GGA-PBEsol run on GeC₅ (P3m1) finished: mean atomic volume = 8 Å^3/atom
TPSS run on Mg₂La intermetallic (P6₃/mmc) finished: density of states within about 0.2 eV of the Fermi energy = 0.942 states/eV per atom
GGA-PBE run on magnesium zinc sulfide (MgZn₄S₅) (R3m), (0001) plane strained biaxially by +1.5% finished: length of lattice vector a = 3.941 angstrom, cell length c = 47.22 angstrom, mass density = 3.499 g/cc, average nearest-neighbour interatomic distance = 2.372 angstrom, min. S–1NN distance = 2.358 angstrom, distance from S to its farthest first-shell neighbor = 2.474 angstrom
GGA-PBE run on Cu2CoSiO4 (I-42m) finished: mass density = 5.066 g/cc, average nearest-neighbour interatomic distance = 1.811 angstrom, length of lattice vector a = 4.438 angstrom, cell length c = 9.256 angstrom, average O-site bond length (4 nearest neighbors) = 1.964 angstrom
r2SCAN meta-GGA run on Ga₂In₆Te₇S (Amm2), uniaxially strained by -2% along [100] finished: length of lattice vector a = 6.782 angstrom, lattice parameter b = 12.09 angstrom, cell length c = 12.12 angstrom, mass density = 5.864 g/cc, average nearest-neighbour interatomic distance = 2.816 angstrom, min. S–1NN distance = 2.492 angstrom
GGA-PBE run on tantalum tungsten molybdenum phosphide (TaWMoP₃) (Amm2), +2.4% strain along the [100] axis, no transverse cell relaxation finished: density of states within about 0.2 eV of the Fermi energy = 0.462 states/eV per atom, total energy per atom referenced to zero strain = 11.79 meV atom⁻¹, uniaxial stress σ (positive in tension) = 10.12 GPa
GGA-PBE run on Hf₂N₂S (P3̄m1) finished: ΔE (vs. P63/mmc phase) = 15.69 meV atom⁻¹
GGA-PBE run on bismuth gallium nitride (BiGa₂N₃) (P3m1) finished: mean atomic volume = 14 Å^3/atom